First-principles data

compound	symmetry	functional	remark	result
MnCsBr3	P6_3/mmc	DFT-HSE06	-	computed smallest direct gap 4.75 eV
GaHfGe	Cmcm	DFT-r2SCAN	-	V_zz at the Hf nucleus -0.88 ×10²¹ V/m²; EFG asymmetry parameter η at the Hf site 0.06; modulus of the hafnium nuclear quadrupole coupling e²Qq/h 71.8 MHz; highest zero-field quadrupole resonance frequency of the Hf nuclei 15.4 MHz; V_zz at the Ga nucleus -3.02 ×10²¹ V/m²; EFG asymmetry parameter η at the Ga site 0.37
Pt3La2Sb	Fmmm	DFT-r2SCAN	-	La-5d N(E_F) per eV per La atom 0.26; La-4f N(E_F) per eV per La atom 0.031; Pt-5d N(E_F) per eV per Pt atom 0.11; Sb-5s N(E_F) per eV per Sb atom 0.005; Sb-5p N(E_F) per eV per Sb atom 0.17
C14H28CoN2O16P4	P-1	r2SCAN+rVV10 shifted to the HSE06 gap	-	refractive index in the long-wavelength limit 1.56; high-frequency dielectric constant 2.43; n at 589 nm 1.57; birefringence in the long-wavelength limit 0.124; optical birefringence at 589 nm 0.132; Abbe no. 69
CuRh2Ba	R3m	DFT-r2SCAN	-	density of states at the Fermi energy 0.83 per eV per atom
PdFeAcH6	P-6m2	DFT-r2SCAN	-	absolute value of the spin moment μ_S at the Fe site (SOC included) 2.05 μB
Bi2RhMg8	C2/m	DFT-r2SCAN	-	interband ε_2 at 3 eV 16; interband ε_2 at 5 eV 4.4
WCs3Cl2F6	C2/m	r2SCAN+U	-	formation energy per atom -2.67 eV/atom
Al3VZr2	R-3m	DFT-r2SCAN	metallic, and in good metals electrons carry most of the heat	ratio of bulk to shear moduli (K/G) 1.27; longitudinal acoustic velocity 7.09 km/s; transverse speed of sound 4.40 km/s; average speed of sound 4.85 km/s; T_D 552 K; theoretical minimum κ_L 1.3 W/mK
Tl2CaO4	Cmcm	DFT-r2SCAN	-	bulk modulus K 128 GPa
Bi2MnSr	I4/mmm	r2SCAN+rVV10	-	bulk modulus K 39 GPa
C14H14CoN2O4	P-1	r2SCAN+rVV10	-	computed energy band gap 1.21 eV